Simulation summary

* Al2AsB2N3 (P-6m2): LDA+SOC calculated smallest direct gap 0.589 eV
* S4SnW (P2/m), at 3 GPa: r2SCAN+rVV10 density of states within about 0.2 eV of the Fermi level 0.276 states/eV per atom
* O7SZr4 (Pmm2): MACE-MPA-0 (machine-learned potential) volume 13.4 Å³/atom
* SrTiZn6Ge3 (P-6): PET-MAD-S 1.6 (machine-learned potential) elastic constant C44 36.82 GPa
* YbC6 (P63/mmc): MACE-MPA-0 (machine-learned potential) volume 10.1 Å³/atom
* Cd3BeS3Se (R3m), +1.5% shear strain between [1-100] and [11-20]: SevenNet-0 (machine-learned potential) energy relative to the unstrained cell 0.370 meV/atom, shear stress 0.338 GPa
* cubic BaSnO3 (Pm-3m): PBE density 6.869 g/cm³, mean distance to the nearest neighbour 2.268 Å, lattice constant a 4.189 Å, mean distance from the Sn site to its 6 nearest neighbours 2.094 Å [experimental value: density = 7.24 g/cm³ (cubic, 298 K), a = 4.117 Å (cubic)]
* CaSbBr (Fmmm): SevenNet-0 (machine-learned potential) (remark: without LO-TO splitting) highest zone-center phonon 169 cm-1